At the PBEsol level, orthorhombic Eu$_3$BO$_6$ [Cmc2$_1$, orthorhombic] shows an energy to lift an f electron into the empty bands, in the Hubbard-I limit of 7.7 eV.
According to r²SCAN, orthorhombic FeTiH$_4$ [Cmcm, orthorhombic] has a calculated band gap of 0.00 eV.
According to r2SCAN+rVV10, CsHSeO4 [P21/c] has a volume of 16.8 Å³ per atom.
At the r²SCAN level, tetragonal TaRu$_2$Sb [I4/mmm, tetragonal] shows a density of 13.12 g/cm³, an energy above competing phases of 154 meV/atom, a cohesive energy of 5.99 eV/atom and a states at Fermi level of 0.29 per eV per atom.
At the r²SCAN level, hexagonal Gd$_2$CTe [P6$_3$/mmc, hexagonal] shows a density of 8.12 g/cm³, an energy above competing phases of -13 meV/atom, a cohesive energy of 5.48 eV/atom and a states at Fermi level of 0.13 per eV per atom.
At the r2SCAN+rVV10 level, monoclinic SiF$_3$ [P2$_1$/c, monoclinic] shows a density of 2.54 g/cm³, an energy above competing phases of 64 meV/atom and a cohesive energy of 4.99 eV/atom.
At the r2SCAN0 level, monoclinic NaErS$_2$O$_8$ [P2$_1$/m, monoclinic] shows a density of 4.29 g/cm³ and an energy above competing phases of -18 meV/atom. Experiment gives NaErS2O8 (phase not stated) a density of 4.16 g/cm³ (X-ray density).
At the r²SCAN level, BaMg2Si2 [I4/mmm] shows a formation energy of -0.40 eV per atom.